Computed values

When Sr4InAl3 in Pmm2 is calculated with DFT-r2SCAN, the unscreened free-electron (Drude) plasma energy is 2.77 eV, the minimum unscreened plasma energy over polarizations is 1.70 eV, the lowest plasmon energy ħω_pl is 10.05 eV, the plasmonic FOM (−Re ε/Im ε) at 633 nm is 0.11, the total solar absorptance of an opaque surface is 51 % and the daylight transmittance of a 10 nm film is 39 %.
We ran r2SCAN+rVV10 on Rb6MgBr8 in Fm-3m and found that its calculated minimum vertical gap between the valence and conduction bands is 4.59 eV.
We ran DFT-r2SCAN on LaNiRhSbP in P4/nmm and found that its lightness (L*) is 75, its CIE a* is 1, its CIELAB b* (+ yellow, − blue) is 1 and its CIELAB chroma C* is 2.
We ran DFT-r2SCAN on YZrAu$_{6}$ in Pmm2 and found that its spectral extent of optical hyperbolicity is 0.00 eV and its avg. Im ε$_{inter}$ for λ from 800 to 2500 nm is 40.
When YTa$_{3}$C$_{4}$ in Cmmm is calculated with DFT-r2SCAN, the Re ε$_{r}$ at 633 nm wavelength is 2.4 and the imaginary part of the relative permittivity at 633 nm is 7.0.
When C$_{16}$H$_{18}$ in C2/c is calculated with r2SCAN+rVV10, the effective mass of holes in the b direction is 16 m0 and the c-axis hole effective mass is 19 m0.
We ran DFT-r2SCAN on Y2Co5B4 in Fmmm and found that its bulk modulus K is 192 GPa.
We ran DFT-r2SCAN on Sc5Mg4Cu in P4/mmm and found that its average Bader volume per Sc atom is 17.0 Å3, its average Bader volume per Mg atom is 26.3 Å3 and its average Bader volume per Cu atom is 29.2 Å3.
We ran r2SCAN+U on MgCrF$_{6}$ in R-3 and found that its calculated band gap is 1.04 eV.
When Cs$_{2}$MnPu$_{2}$Se$_{6}$ in C2/m is calculated with r2SCAN+rVV10, the spontaneous magnetization is 0.42 T.
We ran DFT-r2SCAN on Sc$_{5}$Rh$_{6}$Sn in Cmmm and found that its dip position in the reflection spectrum is 440 nm and its reflectivity at the bottom of the spectral dip is 31 %.
We ran DFT-HSE06 on Sr$_{2}$CmSbO$_{6}$ in P2$_{1}$/c and found that its calculated minimum vertical gap between the valence and conduction bands is 4.58 eV and its calculated band-gap energy (incl. SOC) is 3.83 eV.